- ZnIn2Te4 (space group I-4), (101) surface: r2SCAN+rVV10 surface energy σ 0.47 J m⁻²
- ordered Ba0.5Sr0.5TiO3 (space group I4mm), (211) surface plane: r2SCAN meta-GGA surface energy σ 1.12 J m⁻²
- orthorhombic AIS, (100) surface plane: r2SCAN+rVV10 surface energy σ 0.55 J m⁻²
- Ca7MgZn8O16 (space group Cm), (111) surface plane: r2SCAN meta-GGA surface energy σ 1.13 J m⁻²
- ordered Mg0.6Hg0.4Se (space group I-4m2), (001) surface plane: r2SCAN+rVV10 (remark: may be polar) surface energy σ 1.35 J m⁻²
- GdIn (space group P4/mmm), (211) surface plane: r2SCAN meta-GGA (remark: perhaps lowered by a distortion) surface energy σ 0.98 J m⁻²
- half-Heusler hafnium nickel tin (space group F-43m), (331) surface plane, spin-restricted: r2SCAN+rVV10 (remark: may be polar) surface energy σ 2.42 J m⁻²
- ordered Cd0.25Zn0.75Te (space group P-43m), (100) surface plane: r2SCAN+rVV10 surface energy σ 0.50 J m⁻²
- HoAsSe (space group Pnma), (100) surface plane: r2SCAN meta-GGA surface energy σ 0.40 J m⁻²
- zinc antimonate (space group P42/mnm), (100) surface plane: r2SCAN meta-GGA surface energy σ 1.33 J m⁻²
- Mn3Fe2 (space group R-3m), (11-23) surface plane: r2SCAN meta-GGA surface energy σ 1.82 J m⁻²
- KCuHfS3 (space group Cmcm), (010) surface: r2SCAN+rVV10 surface energy σ 0.46 J m⁻²